First-principles data

Q: What does BEEF-vdW on rescaled rev-vdW-DF2 geometries give for inward B diffusion at stepped Ru(10-15) (boron coverage 1.0 nm⁻², from the most favorable site on the surface to the most favorable one at most 2.15 Å beneath it) (remark: not checked against measurements; the highest saddle may be that of a move along the surface; the saddle leads to a state with a displaced host atom)?
A: The overall electronic energy barrier (w/o ZPVE) is 1.70 eV.

Q: What does rev-vdW-DF2 give for outward O diffusion at W(100) (absorbed O (up to 2.15 Å deep) to adsorbed, each in its lowest-energy site, 1.2 atoms/nm²) (remark: this method missed its lab check)?
A: The overall electronic energy barrier (w/o ZPVE) is 0.69 eV, the ZPE(TS) − ZPE(IS) is 0.02 eV and the pre-exp. factor (300 °C) is 2.4e+12 s⁻¹.

Task: estimate the RPBE on rescaled rev-vdW-DF2 geometries result for inward diffusion of N at the stepped Ir(211) surface (the most weakly bound atom of an adsorbed layer of 5.5 N atoms/nm² (4 per cell), with the others left on the surface, from its most stable site on the surface to that up to 2.15 Å deep) (remark: not checked against measurements; metastable, as a structure with two adatoms bonded lies lower).
Answer: overall electronic energy barrier (w/o ZPVE) 2.17 eV

Task: estimate the r2SCAN+rVV10 on rescaled rev-vdW-DF2 geometries result for outward diffusion of H at the ferromagnetic Ni(111) surface (the most weakly bound atom of an adsorbed layer of 14.7 H atoms/nm² (7 per cell), with the others left on the surface, from its most stable site up to 2.15 Å deep to that on the surface) (remark: not checked against measurements; the saddle leads to a state with another adatom moved).
Answer: overall electronic energy barrier (w/o ZPVE) 0.16 eV

Task: estimate the r2SCAN+rVV10 result for the etch step *Pd + *F → PdF(g) (the Pd is an adatom, and takes F from the terrace) on Pd(111) whose terrace holds 1.0 F atoms per nm² (1.05 nm² surface cell) (remark: not checked against measurements; a higher saddle may lie on the way; r2SCAN+rVV10's magnetism here may be an artefact; the open-shell product is less sure).
Answer: overall barrier including desorption (largest rise from any state to a later one) 3.02 eV

Q: What does r2SCAN+rVV10 on rescaled rev-vdW-DF2 geometries give for O penetration into NiSi(010) (Ni/Si termination) (axes b < a < c, the most weakly bound atom of an adsorbed layer of 5.2 O atoms/nm² (3 per cell), with the others left on the surface, from its most stable site on the surface to that up to 2.15 Å deep) (remark: not checked against measurements; a lower route may have been missed)?
A: The overall electronic energy barrier (w/o ZPVE) is 2.40 eV.

Q: What does RPBE//r2SCAN+rVV10 give for the ligand transfer F* + SiCl4 → Cl* + SiFCl3, which hands Cl to a top In atom (originally bonded to 6 F) on InF3(01-12) (1.17 nm² cell) (remark: r2SCAN+rVV10 missed its lab check on barriers; a more strongly bound state lies off this path)?
A: The overall barrier including desorption (largest rise from any state to a later one) is 0.91 eV.

Q: What does HSE06-D3(BJ)//r2SCAN+rVV10 with a ωB97M-V cluster correction give for the etch step (*Si)3CH + F(g) → (*Si)3C• + HF(g) (F• taking H) on 4H-SiC(000-1) fully terminated with H, one per surface C atom (0.98 nm² surface cell) (remark: r2SCAN+rVV10 missed its lab check on barriers; no saddle was found; on the hexagonally stacked one of this polytype's two terraces; semilocal DFT tends to lower or remove radicals' barriers; the barrier from the intact adsorbed state is unknown)?
A: The overall barrier including desorption (largest rise from any state to a later one) is 0.37 eV.

Q: What does HSE06-D3(BJ)//r2SCAN+rVV10 with a ωB97M-V cluster correction give for the etch step (*NH)2(*O)SiF + HF(g) + NH3(g) → (*NH)2SiF2 + *OH + NH3(g) (HF breaking the Si-O back bond, with NH3 as the proton's relay; NH in place of two of the site's O neighbours) on α-cristobalite SiO2(101) at a single-silanol coverage of 4.9 groups/nm² (1.63 nm² surface cell) (remark: r2SCAN+rVV10 missed its lab check on barriers; a better way to the gas may need less; a higher saddle may lie on the way; a proton is already shared or passed in the adsorbed state; the products lie above the transition state; the saddle covers only a later part of the step)?
A: The overall energy barrier (largest increase from any state to a subsequent one, including desorption) is 1.74 eV.

Task: estimate the BEEF-vdW on rescaled rev-vdW-DF2 geometries result for N out-diffusion at the ferromagnetic Co(0001) surface (nitrogen overlayer of 4.2 atoms/nm² (2 per cell), most loosely bound atom migrating from its most stable interstitial site in the top 2.15 Å to its most stable adsorption site, others left adsorbed) (remark: not checked against measurements; a lower route may have been missed).
Answer: overall electronic energy barrier (w/o ZPVE) 0.47 eV

Task: estimate the RPBE//r2SCAN+rVV10 result for the etch step *Ga + *OH + HCl(g) + H2O(g) → *Ga-Cl + H2O(g) + H2O(g) (HCl turning OH into H2O, with H2O as the proton's relay) on Ga2O3(010) (β phase) with a hydroxylated surface of 5.8 terminal and 5.8 bridging OH per square nanometre (1.37 nm² surface cell) (remark: not checked against measurements; a better way to the gas may need less; no saddle was found; the barrier from the intact adsorbed state is unknown).
Answer: overall energy barrier (largest increase from any state to a subsequent one, including desorption) 0.89 eV

Q: What does HSE06-D3(BJ)//r2SCAN+rVV10 with a ωB97M-V cluster correction give for the reaction SiH2Cl* + H* → SiH2* + HCl(g) (elimination from an adsorbed fragment; the group's Cl leaves with the other site's H) at two neighbouring atoms of a step's edge (Si-SiH2Cl and Si-H) on otherwise H-covered Si(001)-2×1 with unrebonded SB steps (4.73 nm² cell) (remark: not checked against measurements; a lower path may exist; the path ends above the lowest product, and the step's own rise may be far lower; the path's product lies well above the lowest)?
A: The overall energy barrier including desorption (largest rise from any state to a later one) is 3.65 eV.